r2SCAN+rVV10 run on H-terminated Si(100)-(2×1) with one H per dimer atom, reaction Si-H* + SiH3(NiPr2) → Si-NiPr2* + SiH4 (ligand's swap with surface hydrogen), simulation box cross-sectional area: 1.18 nm2 finished: newly formed Si–N bond distance in the final state = 1.77 Å
HSE run on cubic yttrium(III) oxide, complex of an aluminum dopant on an yttrium site and a nitrogen dopant on an oxygen site, charge +2, spin 1/2, on the Y site with 6 O at a mean 2.28 Å, about C1 symmetry, nucleus: O with 1 N at 1.39 Å and 3 Y at 2.27 to 2.54 Å, 1.39 Å from the atom with the most spin finished: smallest-magnitude principal value of the ¹⁷O hyperfine tensor = 12.4 MHz, principal component of A(¹⁷O) with the second-largest magnitude = 16.1 MHz, ¹⁷O A-tensor eigenvalue of largest magnitude = -82.9 MHz, core spin-polarisation contribution to A_iso(¹⁷O) = 25.2 MHz
r2SCAN+rVV10 run on bare Rh(111), band of the C-H stretch of CH3 bonded to two Rh (the lower in wavenumber of 2 such; one mode per cell) at the reacting site before the step Me* + H* → CH4 (earlier: CH4 dissociates at a bond to H), 1.0 nm² cell finished: average length of the stretching bonds = 1.153 Å, Cartesian interatomic force constant along the bond = 17.6 eV/Å²
RPBE//r2SCAN+rVV10 run on amorphous InGaZnO4 with 6.9 OH per nm², reaction O-HfCl3* + H2O → O-HfCl2(OH)* + HCl (co-reactant's ligand exchange; following O-H* + HfCl4 → O-HfCl3* + HCl; the grafted Hf is bonded to one O and one OH of the surface), 1.16 nm² cell (remark: not checked against measurements; one patch of a glass that a learned potential made; other bonds change too; the reference surface relaxed to a lower form) finished: precursor-state adsorption energy before reaction (negative = bound) = -0.57 eV, net reaction energy including product desorption, from separated reactants to separated products = 0.43 eV, energy of reaction from isolated reactants to adsorbed products, before any product desorbs = 0.16 eV, ΔE_des of the gaseous product = 0.28 eV
r2SCAN with semicore states run on amorphous In-Ga-Zn oxide (In:Ga:Zn = 1:3:6), O atom (bonded to 2 Ga and 2 Zn at 1.90 to 2.26 Å), defect-free, quenched sample 5 (remark: such values missed their lab check; a learned potential made the glass) finished: ¹⁷O quadrupolar coupling constant C_Q = 2.59 MHz
PBE0-D3(BJ)/SMD//B3LYP-D4 run on the aqueous oxidation of the Si-Si bond of SiH2-Si on an edge of a ten-atom cage cut from silicon and capped with H, as on a (100) face (a cluster model of silicon) by H2O2 with HF, 3 further explicit waters, etchant at 1 mol/L, its parts already together, one-step oxidation (remark: this method missed its lab check; the change with temperature is unreliable) finished: base-10 logarithm of the per-bond Eyring rate in s⁻¹ at 80 °C and a pre-associated etchant concentration of 1 mol L⁻¹ = -5.3
RPBE//rev-vdW-DF2 run on TiBr4 adsorbed on Al-terminated Al3Ti(110) precovered with 7.1 CH3 per nm², 1.4 nm² cell (remark: the layer has a lower arrangement that the search missed; the search may have missed a lower arrangement of the layer; the layer is metastable; a rough estimate, and no saddle) finished: adlayer penetration energy, referenced to the gas-phase molecule = 3.58 eV
r2SCAN with semicore states run on gallium zinc oxide (amorphous, 5 Ga per 1 Zn), Ga atom (bonded to 5 O at 1.85 to 1.99 Å), quenched sample no. 7, free of defects (remark: such values missed their lab check; a learned potential made the glass) finished: gallium-71 quadrupolar coupling C_Q = 11.4 MHz
DD-RSH-CAM run on Si2CN4 (space group Aea2), Mn on Si's site finished: d_min(Mn–N), q = 0 = 1.87 Å, manganese displacement from the lattice site in the 0 charge state = 0.33 Å, d_min(Mn–N), q = -1 = 1.90 Å, manganese displacement from the lattice site in the -1 charge state = 0.20 Å, d_min(Mn–N), q = -2 = 2.03 Å, manganese displacement from the lattice site in the -2 charge state = 0.32 Å
HSE06 ΔSCF on r2SCAN+rVV10 geometries run on clean anatase TiO2(101), N atom (bonded to N and C) of intact adsorbed benzotriazole, coverage 0.86 × 10¹⁴ cm⁻² (remark: not checked against measurements) finished: core-level N 1s binding-energy shift (relative to N bonded to N and C in gaseous benzotriazole) = -0.15 eV
ωB97M-V/C-PCM//B3LYP-D4 run on the aqueous oxidation of the Si-H bond of Si(SiH3)2F-H (a cluster model of silicon) by H2O2 with F⁻, 3 further explicit waters, etchant at 1 mol/L, its parts already together, multistep oxidation (remark: this method missed its lab check) finished: Gibbs energy change ΔG for forming the prereaction complex from the separated reactants at 25 °C = 15.9 kJ/mol, ΔG of the adduct intermediate with respect to the separate reactants at 25 °C = 11.6 kJ/mol, G_rel of TS2 (H–O formation + Si–H scission + O–O scission + H transfer, 25 °C, zero at isolated reactants) = 75.8 kJ/mol, Gibbs free energy change from the separated reactants to the product complex at 25 °C = -441.1 kJ/mol
HSE06 ΔSCF on r2SCAN+rVV10 geometries run on bare monoclinic HfO2(-111), N atom (in C2H6N; bonded to 2 C, and to Hf of the surface) of the adsorbed product of the step ZrCp(NMe2)3 → Zr(C5H5)(NMe2)2* + NMe2*, coverage 0.76 per nm² (remark: not checked against measurements; the product may have lower forms) finished: N 1s chemical shift relative to N bonded to 2 C and Zr in gaseous cyclopentadienyltris(dimethylamido)zirconium, averaged over 3 such atoms = -0.66 eV
r²SCAN run on Cl substituting for Cu at the coincidence interface of Al-terminated θ-CuAl2(001) with O-terminated α-quartz SiO2(0001), one solute atom per 1.08 nm², matched at 3:5 surface cells, rotated by 15°, SiO2 strained by 3.5% and -0.4% (remark: not checked against measurements; an idealized interface, with no sites tried inside the SiO2; the partner has distorted; a lower structure may exist; the conductor would break within itself first; the fracture surfaces are metastable; the bare oxygen-rich face may have a lower form) finished: free-surface segregation energy from its most stable form, off the lattice sites beside an empty Cu site, in bulk CuAl2 (negative if bound) (solute on the CuAl2 fracture surface) = -3.20 eV
TASK run on O vacancy with 2 Al substituting for 2 adjacent Hf near the monoclinic HfO2(001)/amorphous SiO2 interface, 0.2 Å from interface 1 in m-HfO2 (remark: one site in one model; a nearby site is lower; a lower state of another sort isn't counted; the same calculation in HSE06 missed its lab check) finished: trap level Et(+1/0) above EV of monoclinic HfO2 = 0.67 eV, trap level Et(0/-1) above EV of monoclinic HfO2 = 3.69 eV
HSE06-D3(BJ)//r2SCAN+rVV10 run on clean monoclinic ZrO2(-111) surface, reaction Zr(CF3COO)3* + CF3COOH(g) → Zr(CF3COO)4* + H* (on O) at a top Zr atom (originally bonded to 6 O), periodic surface cell, 1.33 nm² in area (remark: not checked against measurements; a state may be metastable) finished: ligand uptake energy (negative = exothermic) = -1.09 eV
HSE run on interstitial O near the interface of amorphous HfO2 on amorphous InGaZnO4, 0.7 Å into the amorphous InGaZnO4 from interface 1, bonded to 1 In + 1 O at charge +1, bonded to 1 Ga + 1 In + 1 Zn at charge -2 (remark: one site in one model; the defect moves or rebonds away from this site; its depth differs with its charge) finished: spin-only total magnetic moment of the supercell, charge state -1 = 1 μ_B, d_min of the O atom (bond to Ga, q = -1) = 1.924 Å, IAO atomic charge of O for the defect in charge state -1 = -0.55 e, peak single-atom spin from Hirshfeld population analysis, on O, in the -1 charge state = 0.65 μ_B